Calculated properties

Calculations on SiClOCH3* on Si-terminated HfSi(210) (cell axes b < c < a) with rev-vdW-DF2 yield a d_O–Si of the adsorbed species of 1.74 Å and a d_Si–Cl of the adsorbed species of 2.30 Å.